Simulation summary

Calculations on NaCl-type LaSb with DFT-r2SCAN yield a density of states within about 0.2 eV of the Fermi level of 0.075 states/eV per atom.
Calculations on 2H-ZnS with DFT-PBEsol yield a density of 4.221 g/cm³, a mean distance to the nearest neighbour of 2.317 Å, a lattice constant a of 3.778 Å, a lattice constant c of 6.201 Å and a mean distance from the S site to its 4 nearest neighbours of 2.318 Å. In the lab, ZnS (P63mc) shows a density of 4.09 g/cm³ (wurtzite 2H, X-ray density) and a = 3.81, c = 6.23 Å (wurtzite).